Calculated properties

Calculations on Mg<sub>2</sub>GaSbN<sub>4</sub> (space group I-4) (temperature: 300) with r²SCAN yield a lattice thermal conductivity along c at 300 K by the Boltzmann equation in r2SCAN of 58.91 W/(m K). With r²SCAN+rVV10, we obtain for AgAuGaAlTe<sub>4</sub> (space group I-4) (temperature: 300) a lattice thermal conductivity along c at 300 K by the Boltzmann equation in r2SCAN of 0.40 W/(m K). Calculations on CdIn<sub>2</sub>SnP<sub>4</sub> (space group I-4) (temperature: 300) with r²SCAN+rVV10 yield a lattice thermal conductivity along c at 300 K by the Boltzmann equation in r2SCAN of 24.00 W/(m K). With r²SCAN, we obtain for rutile-type zirconium oxide (space group P4<sub>2</sub>/mnm) (temperature: 300) a lattice thermal conductivity along c at 300 K by the Boltzmann equation in r2SCAN of 23.38 W/(m K). Experimentally, ZrO2 (phase not stated) has a thermal conductivity of 1.97 W/(m K) (crucible material).